DFT results

crystal; space group; theory; result
PrAgPb; P63mc; r2SCAN; "shear modulus of elasticity 37.0 GPa; Young modulus 93.6 GPa; negative ratio of transverse to axial strain 0.26; mass per unit volume 9.44 g/cm³; bulk modulus under hydrostatic loading 64.7 GPa; A_U 0.20"
Cs2AsTe3; P21/c; r2SCAN+rVV10; "average Bader volume per Cs atom 40.6 Å³; average Bader volume per As atom 27.9 Å³; average Bader volume per Te atom 47.8 Å³"
AuTa₃; P4/mmm; r2SCAN; "optical dielectric constant (real part, 633 nm) -5.7; optical dielectric constant (imaginary part, 633 nm) 19"
C₁₃H₁₆N₂O₄; P2₁; r2SCAN+rVV10; "E_hull 211 meV/atom; atomisation energy per atom 4.79 eV atom⁻¹; mass per unit volume 1.52 g/cm³"